Simulation summary

gas-phase ion-pair formation e⁻ + TiF4(py) → TiF4⁻ + pyridine⁺ + e⁻, py: pyridine; PBE0-D3(BJ)//ωB97X-D3(BJ) (remark: not checked against measurements); thermochemical threshold energy at 0 K: 8.20 eV
extra Ga atom in phosphosilicate glass with one P to eight Si, charge 0 e, most stable site in each amorphous cell, cell-averaged; DFT-r2SCAN (remark: this method missed its lab check; the glass is a bond-switching model); distance from Ga to its nearest atom: 1.84 Å
fcc Co, S_Co defect; RPBE (remark: this method missed its lab check); isotropic principal value of the elastic dipole (positive if it expands the crystal): 1.2 eV
tetragonal P42/nmc Hf₀.₅Zr₀.₅O₂ with Al and Ta substituting 3.12% and 3.12% of the cations, respectively, zero pressure, one Hf₁₅Zr₁₅AlTaO₆₄ SQS; r2SCAN+rVV10; density: 8.245 g/cm³
amorphous gallium zinc oxide with an atomic Ga:Zn ratio of 1:2, Ga atom (with a share of the trapped electrons; neighbours O at 1.81, 1.93 and 1.93 Å; nearest metal Ga at 2.52 Å; 1.5 Å from the defect) at an O vacancy (charge 0; the missing O was bonded to 2 Ga and 1 Zn; nearest metals Ga at 1.5 Å, Ga at 1.6 Å, Zn at 2.0 Å, Zn at 2.7 Å and Zn at 3.6 Å); DFT-r2SCAN (remark: such values missed their lab check; a learned potential made the glass); quadrupole coupling C_Q of ⁷¹Ga: 23.8 MHz; field-gradient asymmetry η: 0.82
gas-phase reaction HCl + Si(NH2)4 → NH3 + SiCl(NH2)3, second reactant: a molecular model of an amino group; surface modeled: silicon nitride; ωB97X-D3(BJ); transition-state entropy at 298 K and 1 bar (relative to the separated reactants, singlet path, step 1 of 2): -136.2 J/(mol K); zero-point contribution to the transition-state enthalpy (relative to the separated reactants, singlet path, step 1 of 2): 4.5 kJ/mol
amorphous InGaZnO_x (In/Ga/Zn molar ratio 5/1/6), O atom (bonded to 1 In, 1 Ga and 1 Zn; 3.05 Å from the defect) at an O vacancy holding one H (charge +1; as H on metal; the missing O was bonded to 2 In and 2 Zn; nearest metals Zn at 1.9 Å, In at 2.0 Å, In at 2.2 Å, Zn at 2.4 Å and Zn at 3.0 Å); DFT-r2SCAN (remark: not checked against measurements; a learned potential made the glass; without the cell's charged background, about 0.2 eV higher per unit of positive charge; with the core hole its sign may differ); initial-state O 1s binding-energy shift (relative to its element's mean in the defect-free film): -0.26 eV; initial-state O 1s binding-energy shift (relative to the same atom without the defect): 0.08 eV
O vacancy near the interface of amorphous Al₂O₃ on bixbyite In₂O₃(001), 1.2 Å into the amorphous Al2O3 from interface 1, total charge 0, reaction: the O vacancy + H2 → 2 H on its cations; DFT-r2SCAN (remark: one path at one site in one model; an end point may not be fully relaxed; not checked against measurements); reverse barrier: 1.02 eV
Sn on Ta's site in amorphous Ru37Ta37N26, mean over sites; RPBE on r2SCAN geometries (remark: not checked against measurements; a learned potential made the glass; only 1 site gave a value; sites were chosen for an easy hop of the host's atom); barrier to hop into a neighbouring Ta vacancy: 0.90 eV
CF₃CHCHC(CF₃)O* → CF₃CCHC(CF₃)O* + H* on the Al-terminated θ-CuAl₂(001) surface; rev-vdW-DF2; C-H distance in the transition state (breaking bond): 1.50 Å; magnitude of the transition state's imaginary frequency (rigid slab): 933 cm-1; net Bader charge on the adsorbate in the transition state: -2.91 e; zero-point correction to the forward barrier: -0.18 eV
amorphous SiO2 with 4.1 OH per nm², reaction O-H* + O-MoOCl3* → (O)2MoOCl2* + HCl (later ligand exchange; following O-H* + MoOCl4 → O-MoOCl3* + HCl; the grafted Mo is bonded to one O and one OH of the surface), 1.45 nm² cell; ωB97M-V//r2SCAN+rVV10 with a CCSD(T) cluster correction (remark: not checked against measurements; one patch of a glass that a learned potential made); reaction energy (to the separated products): 0.63 eV; reaction energy (to the adsorbed products, before desorption): 0.36 eV; desorption energy of the gaseous product: 0.27 eV
cubic C (Fd3̄m, cubic), Feᵢ defect, charge state -1, 1 unpaired electron, free-carrier scattering neglected, defect concentration 1 × 10²⁰ cm⁻³, T = 300 K, RTA; r2SCAN + T-matrix and Boltzmann transport (remark: this method missed its lab check on dopants that give free carriers; leaves out scattering by the defect's spin or reorientation; rough, as its spin state depends on the k-points); phonon frequency (below which 50% of the heat is carried): 10 THz; phonon mean free path (below which 50% of the heat is carried): 71 nm
splitting of a free SeHI molecule into neutral SeI and H fragments; B2GP-PLYP-D3(BJ)//ωB97X-D3(BJ) (remark: not checked against measurements); bond dissociation energy at 0 K: 2.84 eV
Al3Ta (I4/mmm, no. 139), off-center Cl on the Al site, 4d Wyckoff site of Al, TiAl3 structure type, Pearson symbol tI8; DFT-r2SCAN; relaxation volume (256-site supercell): 9.4 Å³; distance from the defect atom to the nearest Ta atom: 2.49 Å; displacement of the Cl defect atom from the center of its site: 0.75 Å; Bader charge of the Cl defect atom: -1.08 e
unsupported 2-cation-layer ZrO₂ (001) slab cleaved from the tetragonal P42/nmc phase, reference cell for hkl: 3.6 × 3.6 × 5.2 Å, adsorbate loading per face: 2 H₂O per 26 Å²; LDA on r2SCAN+rVV10 geometries (remark: not checked against measurements; the film left that phase as it relaxed, and what it became depends on the search; sensitive to the arrangement of H); magnitude of the difference between its faces' vacuum levels: 0.00 eV
monoclinic HfO₂ (P2₁/c, monoclinic), Tiᵢ defect, charge +1, spin 1/2, about Ci symmetry, nucleus: O with 1 Ti at 2.05 Å and 3 Hf at 2.08 to 2.19 Å, 2.05 Å from the atom with the most spin, mean of 2 alike; r2SCAN on HSE06 geometries (remark: in a test radical the isotropic part was over 25% off the all-electron value); isotropic ¹⁷O hyperfine coupling a: -0.10 MHz; axial ¹⁷O hyperfine coupling b (A∥ = a + 2b): -1.84 MHz